Computed values

Calculations on a Hf atom (in C4H12HfO4; bonded to 4 O, and to 2 Cl of the surface) of reacted Hf(OMe)4 (turned into C4H12Cl2HfO4 (with Cl2 from the slab, on Si)) on chlorine-passivated Si(100)-2×1 surface with a single Cl on every dimer atom (adsorption density 0.85 nm⁻²) with r²SCAN ΔSCF on r²SCAN+rVV10 geometries (remark: not checked against measurements; other products may be lower; less sure for a transition metal in a compound) yield a core-level Hf 4f7/2 binding-energy shift (relative to Hf bonded to 4 O in gaseous Hf(OMe)4) of 0.33 eV, an initial-state part of the Hf 4f7/2 shift (relative to Hf bonded to 4 O in gaseous Hf(OMe)4) of 1.88 eV and a final-state (screening) part of the Hf 4f7/2 shift (relative to Hf bonded to 4 O in gaseous Hf(OMe)4) of -1.55 eV.